{"formula": "amorphous HfO2 with 6.7 OH per nm²", "case": "reaction O-H* + Si3H8 → O-SiH(SiH3)2* + H2, 1.19 nm² cell", "xc": "rev-vdW-DF2//r2SCAN+rVV10", "remark": "not checked against measurements; one patch of a glass that a learned potential made", "reaction energy to the adsorbed products, relative to the separated reactants [eV]": -1.19, "reaction energy from the separated reactants to the separated products [eV]": -1.10, "product desorption energy [eV]": 0.09}
{"formula": "AlN(0001), with NH2 on three in four of the top Al atoms and NH3 on the rest, carrying the product of N-H* + Ru(acac)2(CO)2 → N-Ru(acac)(CO)2* + Hacac", "case": "reaction Ru(acac)(CO)2* + H2 → RuH(CO)2* + Hacac, 1.00 nm² cell", "xc": "ωB97M-V//r2SCAN+rVV10", "remark": "not checked against measurements; the polar slab has an unscreened field; the precursor's own reaction is doubtful", "reaction energy to the adsorbed products, relative to the separated reactants [eV]": -0.51, "reaction energy from the separated reactants to the separated products [eV]": 0.34, "product desorption energy [eV]": 0.85}
{"formula": "Si(100)-(2×1) with one Si–NH2 and one Si–H per dimer and all Si–NH2 sites along the same edge of the row", "case": "reaction MoCl5 → MoCl5* (in which the surface's Si-Si bond parts), 1.18 nm² cell", "xc": "HSE06-D3(BJ)//r2SCAN+rVV10", "remark": "not checked against measurements; other bonds change too", "reaction energy to the adsorbed products, relative to the separated reactants [eV]": -2.20}
{"formula": "a-MoO3 surface (4.1 OH nm⁻²) representing the native oxide of molybdenum", "case": "reaction O-H* + Ru(EtCp)2 → O-Ru(EtCp)* + EtCpH (Ru(EtCp)2 = bis(ethylcyclopentadienyl)ruthenium) at a full inhibitor layer of bis(dimethylamino)dimethylsilane (bound by SiMe2(NMe2)2 + H* → SiC4H12N* + C2H7N; 2.0 per nm²), 1.46 nm² cell", "xc": "rev-vdW-DF2//r2SCAN+rVV10", "remark": "not checked against measurements; a structure isn't fully relaxed; one patch of a glass that a learned potential made", "reaction energy from the separated reactants to the separated products [eV]": 1.01}